When Cs2Te [#62] is calculated with DFT-PBE, the magnetic moment is 0.0 μ_B/atom.